First-principles data

| Compound | System | Theory | Remark | Shortest W-W distance within the cluster [Å] | Shortest distance to a surface Si atom [Å] | Net Bader charge on the cluster [e] | Net Hirshfeld spin moment on the cluster [μB] | Adhesion energy against the free cluster frozen in this shape (positive if bound) [eV] |
|---|---|---|---|---|---|---|---|---|
| 2-atom W cluster on bare Si$_{0.5}$Ge$_{0.5}$(100)-p(2×2) with buckled dimers | lowest form found, including any reaction with the surface | r2SCAN+rVV10 | it reacts with the surface, and a lower structure may well be missing | 2.87 | 2.40 | 0.54 | 0.0 | 10.29 |